Simulation summary

At the r2SCAN level, ReMnB4 (No. 59) shows a maximum atomic magnetic moment μ_max of 1.27 Bohr magnetons, a magnetic polarization J of 0.00 T, an unsigned degree of spin polarisation at EF of 0.00 % and an E(lowest non-FM order) − E(FM) of -45 meV per magnetic atom. According to r2SCAN, PtIrTeSe3 (No. 6) has a formation energy per atom of -0.38 eV atom⁻¹. At the r2SCAN level, Ru2ZrSb (No. 139) shows a formation energy per atom of -0.49 eV atom⁻¹. According to r2SCAN, Al4GeSiAs4 (No. 160) (temperature: 300) has a c-axis lattice thermal conductivity at room temperature from the Boltzmann transport equation with r2SCAN of 70.77 W/(m K). At the r2SCAN level, the PbP(010) surface (No. 51) shows a γ_surf of 0.33 J m⁻². According to r2SCAN, LiCa5BiS2F10 (No. 107) has a formation energy per atom of -3.52 eV atom⁻¹. At the r2SCAN level, Zr5AlGe2N (Cmcm) shows a formation energy per atom of -1.05 eV atom⁻¹. At the PBEsol level, Hf2O (P-31m) shows a volume per atom of 15.0 A^3/atom.